Calculated properties

* beta-Ga2O3 (C2/m), N on O's site next to a vacancy of Ga, on the Ga site with 4 O neighbours at a mean 1.84 Å and the O site with 3 Ga neighbours at a mean 1.87 Å, net spin 1 μB at charge +1 and 2 μB at charge 0, in a metastable form at charge +1: r²SCAN (remark: it has rearranged away from the named sites; the same atoms are lower as another defect; one charge is never the lowest (negative U); such energies were too low in their lab check) vertical photoionization energy for electron emission from charge state 0 3.01 eV
* TS for the homogeneous vapor-phase exchange of ligands that converts Ru(CH3)2Cl2 and Al(CH3)3 into Ru(CH3)3Cl and Al(CH3)2Cl, triplet path, step 2 of 2: ωB97X-D3(BJ) excess of spin-up over spin-down electrons on the first reactant's atoms 1.91
* θ-TaN(0001), with a full layer of NH in the places of the next N, reaction N-H* + InMe3 → N-InMe2* + CH4 (first ligand exchange), 0.89 nm² cell: rev-vdW-DF2//r²SCAN+rVV10 (remark: not checked against measurements; its electronic state is in doubt) pre-reaction adsorption energy, negative when bound -0.49 eV, energy of reaction between isolated reactants and isolated products -0.98 eV
* TiAl (P4/mmm), free-standing 1.16 nm thick (111) film, indices of the four-atom cell, 5 atomic layers, 300 K, current along [11-2]: r²SCAN (remark: not checked against measurements; magnetic here, unlike the bulk, perhaps spuriously) width-normalized ballistic conductance at ΔE_F = -0.2 eV 7.00 G₀/nm, width-normalized ballistic conductance at ΔE_F = -0.1 eV 7.09 G₀/nm, width-normalized ballistic conductance at ΔE_F = +0.1 eV 6.94 G₀/nm, width-normalized ballistic conductance at ΔE_F = +0.2 eV 6.82 G₀/nm